Simulation summary

Q: What does r²SCAN, for the best-conducting or the mean polarisation give for Sc4NiPt3 [Im-3m]?
A: The energy of the lowest-lying plasmon mode for the most conducting or the mean polarization is 12.60 eV.

Task: estimate the r²SCAN, for the best-conducting or the mean polarisation result for YScSe₂ [P3̄m1, #164].
Answer: energy of the lowest-lying plasmon mode for the most conducting or the mean polarization 18.28 eV

Task: estimate the r²SCAN+rVV10, for the best-conducting or the mean polarisation result for PbNb₂CF₂ [P3̄m1, #164].
Answer: energy of the lowest-lying plasmon mode for the most conducting or the mean polarization 5.04 eV

Q: What does r²SCAN, for the best-conducting or the mean polarisation give for Sr₂In [Pnma, #62] (remark: above a zero of ε1 at 0.93 eV that is too damped to count)?
A: The energy of the lowest-lying plasmon mode for the most conducting or the mean polarization is 9.78 eV.